crystal & symmetry & case & functional & remark & result & lab value \\
\hline
tetragonal HfBa$_{3}$O$_{5}$ & P4/nmm & - & DFT-r2SCAN & - & density 5.84 g cm⁻³; energy relative to competing phases 136 meV atom⁻¹; cohesive energy 6.10 eV atom⁻¹ & - \\
monoclinic B$_{5}$C$_{36}$N$_{5}$ & Cm & - & DFT-r2SCAN & - & net magnetic moment μ 0.0 Bohr magnetons per atom & - \\
monoclinic Ga$_{7}$C & P2/m & - & DFT-r2SCAN & - & formation energy per atom 0.1 eV atom⁻¹ & - \\
monoclinic MoInAuS$_{4}$ & P2 & - & PET-MAD, harmonic, on a structure that the potential relaxed and DFT didn't & - & minimum optical mode frequency at Γ from a machine-learning force field (MLFF, imaginary modes negative) 4 1/cm; highest zone-centre mode wavenumber from an ML force field neglecting LO/TO splitting 444 1/cm; phonon ω$_{min}$ over cell-doubling q (ML potential, < 0 if imaginary) 2 1/cm; largest imaginary phonon frequency from a machine-learning potential (given as negative, 0 if none) 0 1/cm; maximum phonon frequency (machine-learning potential) 444 1/cm; mean phonon frequency ⟨ω⟩ (MLIP) 216 1/cm & - \\
Ba3LaCuAs4 & P2/c & no spin & DFT-r2SCAN & - & calculated electronic band gap 0.6 eV & - \\
BaVC & P4mm & - & DFT-r2SCAN & - & average volume per atom 27 A^3/atom & - \\
perovskite VScO$_{3}$ & - & - & r2SCANh & - & calculated smallest direct gap 1.95 eV; density 4.67 g cm⁻³; energy relative to competing phases 36 meV atom⁻¹ & - \\
monoclinic Os$_{2}$Ca$_{2}$O$_{7}$ & C2 & - & DFT-r2SCAN & - & largest atomic magnetic moment 1.25 μB; saturation magnetisation μ_0M_s 0.00 T & - \\
monoclinic VThO$_{4}$ & P2$_{1}$/c & - & DFT-HSE06 & the magnetic order is undecided & largest atomic magnetic moment 0.71 μB; saturation magnetisation μ_0M_s 0.15 T; ferromagnetic stabilization energy relative to the lowest competing magnetic order 0.0 meV per magnetic atom & - \\
tetragonal Mo$_{2}$SnO$_{6}$ & P4$_{2}$/mnm & - & r2SCAN+U+rVV10 & - & formation energy per atom -2.0 eV atom⁻¹ & - \\
SnP2S6 & R3 & - & DFT-r2SCAN & - & formation energy per atom -0.4 eV atom⁻¹ & - \\
monoclinic FeMnCu$_{4}$O$_{6}$ & Cm & - & r2SCAN+U & - & stabilisation energy of spiral magnetic order with respect to the lowest-energy collinear order 0.0 meV per magnetic atom; twist rate of the spin spiral 0 ° per nm; departure from collinearity between the closest mutually rotated neighbouring moments in the spiral 0.00 °; fractional lowering of the spin-twist energy by competing exchange 45 % & - \\
monoclinic Sc$_{2}$Br$_{3}$ & C2/m & - & DFT-HSE06 & - & calculated smallest direct gap 1.26 eV & - \\
monoclinic MoHfCl$_{8}$ & P2 & - & r2SCAN+U+rVV10 & - & largest atomic magnetic moment 1.35 μB; saturation magnetisation μ_0M_s 0.00 T; ferromagnetic stabilization energy relative to the lowest competing magnetic order -2 meV per magnetic atom & - \\
HfTaFe4 & F-43m & - & DFT-r2SCAN & - & net magnetic moment μ 1.2 Bohr magnetons per atom & - \\
monoclinic Ti$_{4}$K$_{7}$Cs$_{2}$HF$_{26}$ & Cm & - & DFT-r2SCAN & - & density 2.96 g cm⁻³; energy relative to competing phases 51 meV atom⁻¹; cohesive energy 4.66 eV atom⁻¹ & - \\
rhombohedral Mn$_{4}$TiSc & R3m & - & DFT-r2SCAN & - & average volume per atom 16 A^3/atom & - \\
monoclinic Si$_{2}$CO$_{6}$ & C2/c & - & r2SCAN+rVV10 & - & density 2.46 g cm⁻³; energy relative to competing phases 35 meV atom⁻¹; cohesive energy 6.29 eV atom⁻¹ & - \\
orthorhombic YC$_{3}$N$_{5}$ & Pbca & - & r2SCAN+rVV10 & - & formation energy per atom -0.6 eV atom⁻¹ & - \\
triclinic NiSe$_{4}$ & P1 & - & r2SCAN+rVV10 & - & density 5.47 g cm⁻³; energy relative to competing phases 31 meV atom⁻¹; cohesive energy 3.32 eV atom⁻¹; density of states at the Fermi energy 0.25 per eV per atom & - \\
orthorhombic CoZnBa$_{2}$O$_{4}$ & Pmma & - & r2SCAN+U & - & net magnetic moment μ 0.0 Bohr magnetons per atom & - \\
hexagonal WC & P-6m2 & - & the RPA on the bulk modulus (on r2SCAN's orbitals) & - & RPA bulk modulus 404 GPa & bulk modulus = 384 GPa (WC-type (Bh), given as compressive modulus) \\
triclinic Ta$_{2}$Mg$_{2}$O$_{5}$ & P-1 & - & DFT-r2SCAN & - & net magnetic moment μ 0.0 Bohr magnetons per atom & - \\
Zr9Nb11Si16 & P-1 & no spin & DFT-r2SCAN & - & average volume per atom 17 A^3/atom & - \\
CsAgFeCrV2O9 & P21/m & - & r2SCAN+U & - & density 4.20 g cm⁻³; energy relative to competing phases 33 meV atom⁻¹ & - \\
Tm4B3C4 & P-1 & (11-1) surface & DFT-r2SCAN & - & E$_{surf}$ 1.3 J/m^2 & - \\
rutile MoO2 & P42/mnm & - & r2SCAN+U & - & density 6.13 g cm⁻³; energy relative to competing phases -93 meV atom⁻¹; density of states at the Fermi energy 0.10 per eV per atom & MoO2 (P21/c): density = 6.47 g/cm³ (given as specific gravity) \\
rhombohedral Co$_{7}$H & R-3m & (0001) slab & DFT-r2SCAN & - & work function φ 5.0 eV & - \\
hexagonal ZrMgTe$_{3}$ & P6$_{3}$/mmc & - & r2SCAN+rVV10 & - & density 4.88 g cm⁻³; energy relative to competing phases 261 meV atom⁻¹; cohesive energy 3.85 eV atom⁻¹ & - \\
tetragonal Al$_{2}$BeY$_{2}$O$_{7}$ & P-42$_{1}$m & - & DFT-r2SCAN & - & average volume per atom 12 A^3/atom & - \\
orthorhombic SnGeO & Cmcm & - & r2SCAN+rVV10 & - & average volume per atom 19 A^3/atom & - \\
monoclinic OsMn$_{3}$Nb & P2$_{1}$ & - & DFT-r2SCAN & - & net magnetic moment μ 0.0 Bohr magnetons per atom & - \\